DFT results

r2SCAN+rVV10 predicts that a neutral O vacancy in PbVAsO6 [P312] (27-atom cell) has a net magnetic moment of the simulation cell (spin only) of 2 μ_B and a highest spin moment of any atom of 0.791 μ_B.
r2SCAN+D3(BJ)-ATM predicts that a neutral interstitial Cl atom in ZnN6 [P1] (28-site supercell) has a net magnetic moment of the simulation cell (spin only) of 1 μ_B and a highest spin moment of any atom of 0.138 μ_B.
LDA gives a neutral interstitial H atom in Al2NP [Pmn2_1] (32-site supercell) (remark: doubtful: the moment doesn't fit the electron count, so bands are partly filled on this k-mesh) a net magnetic moment of the simulation cell (spin only) of 0.556 μ_B and a highest spin moment of any atom of 0.052 μ_B.
Hartree-Fock gives Cl substituting for O in LaVO4 [I41/a] (12.5% Cl) a net magnetic moment of the simulation cell (spin only) of 1 μ_B and a highest spin moment of any atom of 0.859 μ_B.
PBEsol predicts that a substitutional Al impurity at the Mg site in MgBaSiS4 [P2_1/m] (1-in-4 replacement) (remark: doubtful) has a net magnetic moment of the simulation cell (spin only) of 0.307 μ_B and a highest spin moment of any atom of 0.053 μ_B.
PBEsol gives a neutral F vacancy in LiBrF4 [I-4] (48-atom cell) a net magnetic moment of the simulation cell (spin only) of 1 μ_B and a highest spin moment of any atom of 0.323 μ_B.
r²SCAN predicts that a neutral Al vacancy (site 1 of 2) in InAlO3 [R3] (40-atom cell) has a net magnetic moment of the simulation cell (spin only) of 3 μ_B and a highest spin moment of any atom of 0.540 μ_B.
TASK gives a substitutional Sb impurity at the Te site (next to 4 Cd) in Cd3Mg3Se4Te2 [P3m1] (1-in-8 replacement) (remark: doubtful: the moment doesn't fit the electron count, so bands are partly filled on this k-mesh) a net magnetic moment of the simulation cell (spin only) of 0.846 μ_B and a highest spin moment of any atom of 0.206 μ_B.